Simulation summary

At the DFT (PBE) level, neutral Ga_As in orthorhombic Ga2Al3P3As2 (space group Imm2, #44) (30-site supercell) (remark: doubtful: the moment doesn't fit the electron count, so bands are partly filled on this k-mesh) shows a calculated widest band gap in the vicinity of the Fermi level of 0.363 eV and a calculated occupied-unoccupied gap of 0.000 eV.
According to PBE0, trigonal HfSnSSe3 (space group P3m1, #156) has a calculated widest band gap in the vicinity of the Fermi level of 1.723 eV and a calculated occupied-unoccupied gap of 1.723 eV.
According to DFT (r2SCAN), HfZrGe2O8 (space group I-4) has a calculated widest band gap in the vicinity of the Fermi level of 4.732 eV and a calculated occupied-unoccupied gap of 4.732 eV.
At the BLYP level, Ga_Al in rhombohedral CdInAlO4 (space group R3m, #160) (substituted fraction x = 1/4) shows a calculated widest band gap in the vicinity of the Fermi level of 0.940 eV and a calculated occupied-unoccupied gap of 0.940 eV.